DFT results

Compound  Symmetry  Case  Theory  Remark  Result
amorphous In-Ga-Zn oxide (In:Ga:Zn = 1:3:6)  -  Zn atom (bonded to 4 O; 3.82 Å from the defect) at interstitial H (charge +1; as a hydroxyl; nearest metals Ga at 2.2 Å, Zn at 2.3 Å, Zn at 2.3 Å, Zn at 2.7 Å and Zn at 2.8 Å)  r2SCAN  not checked against measurements; a learned potential made the glass; includes a lasting rearrangement of the glass; without the cell's charged background, about 0.2 eV higher per unit of positive charge; with the core hole its sign may differ  initial-state Zn 1s binding-energy shift (relative to its element's mean in the defect-free film) 0.12 eV; initial-state Zn 1s binding-energy shift (relative to the same atom without the defect) 0.36 eV
europium-doped HfO₂ in the polar Pca2_1 phase, Eu on 6.25% of cation sites with compensating V_O on 1.56% of O sites  -  stress-free, one quasi-random Hf30Eu2O63 cell, lowest unconstrained path found for polarization reversal in 32 formula units  HSE06 on r2SCAN+rVV10 geometries  not checked against measurements  switching barrier 59.8 meV per formula unit
diamond cubic silicon  -  Sn_{Si}-Zn_{Si} pair, in its lowest form at each charge  r2SCAN  -  lowest principal value of the elastic dipole (positive if it expands the crystal) (charge -1, Fermi level at the valence band top) 1.7 eV; middle principal value of the elastic dipole (positive if it expands the crystal) (charge -1, Fermi level at the valence band top) 10.4 eV; highest principal value of the elastic dipole (positive if it expands the crystal) (charge -1, Fermi level at the valence band top) 10.4 eV
fluorinated anatase TiO2(101), with 5.2 terminal F and 5.2 bridging F per nm²  -  C atom (bonded to H and 2 O) of intact adsorbed HCOOH, coverage 0.86 per nm²  HSE06 ΔSCF on r2SCAN+rVV10 geometries  not checked against measurements; less sure, as electrons probably drifted into a level that the hole pulls down  core-level C 1s binding-energy shift (relative to C bonded to H and 2 O in gaseous HCOOH) 0.54 eV
free-standing (101) slab of tetragonal (P42/nmc) Hf₀.₅Zr₀.₅O₂ with 5 cation layers  -  indexed on a 3.6 × 3.6 × 5.2 Å cell, Hf and Zr in alternate planes, with 4 HF taken up on each face per 45 Å² cell  r2SCAN+rVV10  not checked against measurements; it may have no barrier to the lower form; only metastable  surface stress along the cell's 7.16 Å edge (positive if tensile) -2.04 N/m; surface stress perpendicular to the cell's 7.16 Å edge (positive if tensile) -0.12 N/m; magnitude of the shear surface stress along the cell's 7.16 Å edge 0.14 N/m
single Ag adatom on Pt(111) with both in-plane lattice constants reduced by 3%  -  -  transition-state theory on PBEsol with r2SCAN+rVV10's prefactor  not checked against measurements  rate per path of hopping in the easiest direction (25 °C) 2.7e+10 s⁻¹; rate per path of hopping in the easiest direction (100 °C) 5.9e+10 s⁻¹
TS2 (Ge–Si hydrolysis by H2O, SiGe model cluster Ge(SiH₃)(OH)₂-SiH₃, aqueous phase)  -  4 further explicit waters, in pure water, associative path; at this point: Ge-Si breaks  B3LYP-D4/C-PCM  -  Ge-Si distance (bond to the leaving group) 3.594 Å; magnitude of the imaginary frequency 55 cm-1
the aqueous cleavage of the Ge-O bond of Ge(OH)3-OSiH3 (a cluster model of SiGe's oxide) by water  -  1 further explicit water, in pure water, associative path  LC-ωPBE-D3(BJ)/SMD//B3LYP-D4  this method missed its lab check; in ωB97M-V/SMD it lies below a neighboring minimum, so is no barrier from that side  Gibbs energy of the first transition state relative to the separated reactants (Ge-O forms, 25 °C) 36.4 kJ/mol
coherent Si₀.₅Ge₀.₅/Si(001) heterostructure with Si₀.₅Ge₀.₅ strained to the substrate  -  Ge atom (bonded to 2 Si at 2.40 Å and 2 Ge at 2.43 to 2.44 Å; 3.9 Å from the defect's centre; 4.9 Å into the Si0.5Ge0.5 from the interface) at a Si vacancy (charge 0; 2.1 Å into the Si0.5Ge0.5 from the interface) in a stack  PBEsol ΔSCF on HSE06 geometries  atoms' shifts narrowly missed their lab check; one small model of the interface  core-level Ge 2p binding-energy shift (relative to the same atom without the defect) -0.12 eV; initial-state part of the Ge 2p shift (relative to the same atom without the defect) -0.07 eV; final-state (screening) part of the Ge 2p shift (relative to the same atom without the defect) -0.05 eV
product complex of the gas-phase reaction Hf(CH3)2Cp2 + HOSiH2OSiH2OH → Hf(OSiH2OSiH2OH)(CH3)2Cp + CpH  -  singlet; path: direct proton transfer from the second OH; second reactant: a molecular model of a pair of neighbouring silanols; surface modeled: silica  r2SCAN-D4//ωB97X-D3(BJ)  not checked against measurements  enthalpy at 298 K relative to the separated reactants -50.1 kJ/mol
BH₃ adsorbed on the (211) face of iridium with an existing adlayer of 1.6 acac/nm²  -  1.82 nm² cell, acac: acetylacetonate  rev-vdW-DF2  this method missed its lab check on clean surfaces; a bond is so stretched that an adsorbate may be little more than its pieces; an adsorbed state may be short-lived; the layer has a lower arrangement that the search missed; the search may have missed a lower arrangement of the layer; the clean surface was searched harder than the layer; the clean surface's cell may differ in width  change in adsorption energy from the clean surface (positive if weaker) 0.45 eV
hydroxylated m-HfO₂(1̄11) surface with terminal OH, bridging OH and H₂O coverages of 2.3, 2.3 and 2.3 nm⁻²  -  N atom (in C8H25N4Sn; bonded to 2 C and Sn; one of 2 alike) of reacted Sn(NMe2)4 (turned into C8H25N4Sn (with H from the slab, on Hf and O)), coverage 0.76 per nm²  HSE06 ΔSCF on r2SCAN+rVV10 geometries  its lab check passed, but had no case like this; other products may be lower  core-level N 1s binding energy (from the vacuum level of the adsorbate-free surface, calibrated to one measured line) 402.56 eV
Ge(OH)-OGeOH in an aqueous medium  -  before any attack on the bond shown by the dash  ωB97M-V/SMD//B3LYP-D4  -  Ge-O Wiberg bond order (bond to the leaving group) 0.89; intrinsic atomic orbital charge on the central Ge 0.95 e; intrinsic atomic orbital charge on the leaving O -0.91 e; HOMO energy -9.144 eV; LUMO energy (may be a diffuse state) 0.166 eV
aluminum antimonide (AlSb)  F4̄3m, No. 216  in tension along [110], other stresses relaxed  r2SCAN  -  true tensile stress (at 1% tensile strain) 0.86 GPa; true tensile stress (at 2.5% tensile strain) 2.03 GPa; true tensile stress (at 5% tensile strain) 3.84 GPa; true tensile stress (at 7.5% tensile strain) 5.43 GPa; true tensile stress (at 10% tensile strain) 6.81 GPa; true tensile stress (at 12.5% tensile strain) 8.00 GPa
I substitutional at the Se site of freestanding single-layer InSe  -  -  r2SCAN+rVV10 + SOC  such values missed their lab check  transition level above valence band (+1/-1) 1.68 eV; transition level below conduction band (+1/-1) 0.37 eV; transition level relative to the vacuum level (+1/-1) -4.56 eV
a-InGaZnO (In:Ga:Zn = 1:4:1)  -  O atom (bonded to 2 In and 1 Ga; to 2 In, 1 Ga and 1 Zn without the defect; 2.51 Å from the defect) at an O vacancy (charge +2; the missing O was bonded to 1 In and 3 Ga; nearest metals Ga at 2.1 Å, Ga at 2.2 Å, Ga at 2.3 Å, In at 2.5 Å and Ga at 3.1 Å)  LAK on r2SCAN geometries  such values missed their lab check; a learned potential made the glass; includes a lasting rearrangement of the glass  quadrupole coupling C_Q of ¹⁷O 6.12 MHz
surface obtained by adding 5.6 Cl atoms per nm² to the bare (100) face of TiN  -  recoil ejection of TiCl from the surface, kick along the outward normal to the group TiCl as a whole, which has 5 Ti-N bonds to the surface and whose Ti lies 2.25 Å below the highest atom, 0.71 nm² cell at 0 K, one trajectory after a recoil of 8.294 eV  r2SCAN molecular dynamics  -  kinetic energy of the TiCl along the normal (at 13.46 fs) 7.36 eV; kinetic energy of the TiCl along the normal (at 24.62 fs) 5.77 eV; kinetic energy of the TiCl along the normal (at 39.5 fs) 3.68 eV; kinetic energy of the TiCl along the normal (at 59.07 fs) 2.16 eV; kinetic energy of the TiCl along the normal (at 87.14 fs) 1.28 eV; kinetic energy of the TiCl along the normal (at 118.01 fs) 0.80 eV
CN* decomposition to C* and N* over carbon-covered Mo(321) (9.0 C adatoms per nm²)  -  1.11 nm² cell  optB88-vdW//rev-vdW-DF2  the same calculation in rev-vdW-DF2 missed its lab check on clean surfaces' barriers; the surface itself rearranges; the search may have missed a lower arrangement of the layer; may include a further rebuilding of the surface  activation barrier from the adsorbed reactant 1.47 eV; reverse activation barrier from the separately adsorbed products 1.99 eV; energy of the transition state less that on the clean surface, both relative to the gas 1.03 eV
bare Ta(110)  -  reaction SiH2Cl* → SiH2* + Cl* (further dissociation; following SiH2Cl2 → SiH2Cl* + Cl*; the grafted Si is bonded to three Ta of the surface), 1.23 nm² cell  transition-state theory on rev-vdW-DF2//r2SCAN+rVV10  not checked against measurements; its electronic state is in doubt  log10 of the rate constant of crossing the barrier in s⁻¹ (100 °C) 7.9; log10 of the rate constant of crossing the barrier in s⁻¹ (200 °C) 9.0; log10 of the rate constant of crossing the barrier in s⁻¹ (300 °C) 9.7; log10 of the rate constant of crossing the barrier in s⁻¹ (400 °C) 10.2
CuAu-ordered GaAlAs₂  P4̄m2, No. 115  Pdᵢ, an ordered alloy, in the growth that favours it most, with chemical potentials relative to the elements of -0.75 eV for Pd  r2SCAN with HSE06 band edges  a lower state may be missing; not checked against measurements  formation energy with Fermi level at valence band top (charge +1) 1.68 eV; formation energy with Fermi level at valence band top (charge 0) 1.84 eV; formation energy with Fermi level in mid gap 1.84 eV
slab model of the antipolar orthorhombic Pbca ZrO₂ (001) surface (free-standing, 6 cation layers)  -  indexed on a 10.1 × 5.3 × 5.1 Å cell, bare, doped with 2 La for Zr and 1 O vacancy per 53 Å² cell, dopants in the outermost cation layer  one-shot HSE06 on r2SCAN+rVV10 orbitals and geometries  not checked against measurements  solution energy (taking up hexagonal La2O3 and giving off monoclinic ZrO2) -0.786 eV per La
MoO₂Br* → MoO₂* + Br* on the Mo/Si-terminated (110) surface of tetragonal MoSi₂  -  -  RPBE//rev-vdW-DF2  this method puts whole depositions too far uphill  reaction energy (each species adsorbed separately) 0.04 eV
reaction Si3H8* → SiH3SiH2* + SiH3* on Si-terminated PtSi(011) (axes b < a < c) precovered with 4.4 PF3 per nm²  -  1.58 nm² cell  rev-vdW-DF2  this method missed its lab check on clean surfaces' barriers; the surface itself rearranges; the layer rearranges into a higher form than its reference, and a lower one may exist; an adsorbed state may be short-lived; the layer rearranges into a lower form than its reference; the layer has a lower arrangement that the search missed; the search may have missed a lower arrangement of the layer; only an estimate, as no saddle converged  reverse activation barrier from the separately adsorbed products 0.76 eV
a-InGaZnO (In:Ga:Zn = 3:1:1)  -  In atom (bonded to 5 O; 2.36 Å from the defect) at an O vacancy holding two H (charge +2; as one H on metal and a hydroxyl; the missing O was bonded to 3 In and 1 Zn; nearest metals In at 2.1 Å, In at 2.2 Å, Zn at 2.7 Å, In at 2.7 Å and Zn at 2.9 Å)  r2SCAN  not checked against measurements; a learned potential made the glass; without the cell's charged background, about 0.2 eV higher per unit of positive charge; with the core hole its sign may differ  initial-state In 1s binding-energy shift (relative to its element's mean in the defect-free film) 0.48 eV; initial-state In 1s binding-energy shift (relative to the same atom without the defect) 0.63 eV
reaction Ti(N(CH3)2)3(Cp)* → Ti(CH3NCH2)(N(CH3)2)2(Cp)* + H* on Si-terminated C54-TiSi2(111) precovered with 2.8 (Cp) per nm²  -  1.82 nm² cell  harmonic transition-state theory on r2SCAN+rVV10//rev-vdW-DF2  the same calculation in rev-vdW-DF2 missed its lab check on clean surfaces' barriers; may be too fast, as any rise to the separated fragments isn't counted  log10 of the forward rate constant in s⁻¹ (200 °C) 0.9; log10 of the forward rate constant in s⁻¹ (300 °C) 2.7; log10 of the forward rate constant in s⁻¹ (400 °C) 4.0; log10 of the reaction probability per collision from the gas (300 °C, if the layer doesn't block it) -9.2
amorphous InZnO_x (In/Zn = 5/1)  -  In atom (bonded to 5 O; 3.63 Å from the defect) at interstitial H (charge -1; as a hydroxyl; nearest metals In at 2.6 Å, In at 3.0 Å, In at 3.0 Å, In at 3.3 Å and In at 3.3 Å)  r2SCAN  not checked against measurements; a learned potential made the glass; the structure isn't a minimum in HSE06; it may ionize in a larger cell; metals trap two of the electrons, and in HSE06 such forms are almost never as stable as charge +1; includes a lasting rearrangement of the glass; without the cell's charged background, about 0.2 eV higher per unit of positive charge; with the core hole its sign may differ  initial-state In 1s binding-energy shift (relative to its element's mean in the defect-free film) -0.16 eV; initial-state In 1s binding-energy shift (relative to the same atom without the defect) 0.17 eV
layered hexagonal (held flat) ZnO with S on 8.33% of the anion sites  -  stress-free, Zn48O44S4 cell  HSE06 on r2SCAN+rVV10 geometries  not checked against measurements  highest filled level relative to the wurtzite phase's (aligned at the anions) 0.04 eV; lowest empty level relative to the wurtzite phase's (aligned at the anions) 0.02 eV
hcp Ru (213̄1) twin boundary, Cr segregant  -  most stable site, one solute atom per 0.93 nm²  r2SCAN  -  shortest Cr-Ru distance from the solute 2.26 Å; Bader charge of the Cr solute 0.80 e; Hirshfeld magnetic moment of the Cr solute 1.35 μB; Voronoi volume of the Cr solute 13.2 Å³
bare (111)-oriented silver surface  -  ordered monolayer of the phosphonic acid C8H19O3P (R-PO(OH)2 → RPO3* + H2, R = octyl), 3.47 molecules per nm², 1 per cell  rev-vdW-DF2  this kind of calculation missed its lab check; such changes were mostly too negative  change in work function on coating 0.16 eV
rock salt lead(II) sulfide  -  Moᵢ  HSE06  a lower state may be missing; spin-orbit coupling matters here, and is left out; less sure for a partly filled d or f shell; a charge may not be stable; this method missed its lab check  transition level above valence band (+3/+2) 0.67 eV; transition level below conduction band (+3/+2) 0.14 eV; transition level above valence band (+2/+1) 0.73 eV; transition level below conduction band (+2/+1) 0.07 eV
third intermediate in the aqueous cleavage of the Si-H bond of SiF3-H by HF2⁻ with NH4⁺  -  3 further explicit waters, etchant at 1 mol/L, its parts already together, associative path; at this point: adduct  B3LYP-D4/C-PCM  -  Si-H distance (bond to the leaving group) 1.468 Å
hydroxylated h-La₂O₃(0001) slab carrying 10.0 OH groups per nm²  -  band of the O-H stretch of weakly hydrogen-bonded OH bonded to two La (one mode per cell) at the reacting site before the step O-H* + HfCl4 → O-HfCl3* + HCl, 1.2 nm² cell  r2SCAN+rVV10  such values missed their lab check in r2SCAN+rVV10; one of several forms of this termination; rough for a hydrogen-bonded group  anharmonic wavenumber (Morse estimate) 3608 cm-1